* SrZnSi (P6_3/mmc): PBEsol+U DOS near E_F (about ±0.2 eV) 0.243 states/eV per atom
* Be5Pt (F-43m), +2.25% shear deformation between [001] and [110]: GGA-PBEsol frequency of the lowest Γ-point optical mode (negative values denote imaginary frequencies) 271.4 1/cm